First-principles data

- BaPtBiO6 (P312), neutral H interstitial, 27-atom cell, from the pure elements: LAK (remark: doubtful: it includes the strain energy of another functional's geometry) formation enthalpy -1.82 eV
- orthorhombic SnGe2Si4 (Imm2, #44), neutral tin vacancy (VSn) (next to 4 Si), 28-atom cell, chemical potentials of the pure elements: HSE06 (remark: doubtful: it includes the strain energy of another functional's geometry) formation enthalpy 2.45 eV
- monoclinic HfTi2O6 (Cm, #8), neutral titanium vacancy (VTi) (site 2 of 2), 36-atom cell, chemical potentials of the pure elements: PBEsol (remark: doubtful) formation enthalpy 15.26 eV
- trigonal ordered PtSe1.8Te0.2 (P3m1, #156), neutral selenium vacancy (VSe) (site 7 of 9), 45-atom cell, chemical potentials of the pure elements: HSE06+D3(BJ) (remark: doubtful: it includes the strain energy of another functional's geometry) formation enthalpy 2.50 eV
- monoclinic YScGa2N4 (P2/m, #10), neutral yttrium vacancy (VY), 32-atom cell, chemical potentials of the pure elements: PET-OMat-S+D3(BJ) (machine-learned potential) formation enthalpy 7.84 eV
- triclinic Zr7C2N5 (P-1, #2), neutral zirconium vacancy (VZr) (next to 3 C and 3 N), 28-atom cell, chemical potentials of the pure elements: r2SCAN formation enthalpy 4.96 eV
- monoclinic Mg3ZnIn (C2/m, #12), neutral magnesium vacancy (VMg) (next to 1 In, 7 Mg and 5 Zn), 30-atom cell, chemical potentials of the pure elements: r²SCAN+SOC (remark: doubtful: it includes the strain energy of another functional's geometry) formation enthalpy 0.63 eV
- rhombohedral CuBiIn4Se8 (R3m, #160), neutral indium vacancy (VIn) (4-fold site), 28-atom cell, chemical potentials of the pure elements: HSE06 (remark: doubtful: it includes the strain energy of another functional's geometry) formation enthalpy 3.41 eV
- orthorhombic La2Pt5Zn5 (Pmmm, #47), neutral lanthanum vacancy (VLa) (next to 10 Pt and 8 Zn), 24-atom cell, chemical potentials of the pure elements: r2SCAN formation enthalpy 4.77 eV
- BiSb2Te4 (R-3m), neutral Sb-on-Te antisite (3-fold site), 28-atom cell, from the pure elements: vdW-DF2 (remark: doubtful: it includes the strain energy of another functional's geometry) formation enthalpy -0.34 eV
- triclinic In7As6Sb (P1, #1), neutral arsenic vacancy (VAs) (site 3 of 6), 28-atom cell, chemical potentials of the pure elements: r²SCAN+D3(BJ)-ATM (remark: doubtful: it includes the strain energy of another functional's geometry) formation enthalpy 2.79 eV
- alpha-Y2Si2O7, neutral oxygen vacancy (VO) (site 4 of 14), 44-atom cell, chemical potentials of the pure elements: mBEEF formation enthalpy 6.30 eV
- AlNbO4 (C2/c), neutral H interstitial, 24-atom cell, from the pure elements: PET-OMat-S (machine-learned potential) formation enthalpy 0.50 eV
- tetragonal Ca3HfPd4 (P4/mmm, #123), neutral palladium vacancy (VPd) (8-fold site), 32-atom cell, chemical potentials of the pure elements: PET-OMat-S (machine-learned potential) formation enthalpy 1.15 eV
- rhombohedral KInO2 (R-3m, #166), neutral potassium vacancy (VK), 28-atom cell, chemical potentials of the pure elements: HSE06 (remark: doubtful: it includes the strain energy of another functional's geometry) formation enthalpy 3.92 eV
- zinc-blende BePo, neutral hydrogen at an interstitial site (H_i), beryllium-rich, 32 atoms/cell: r2SCAN formation enthalpy 2.38 eV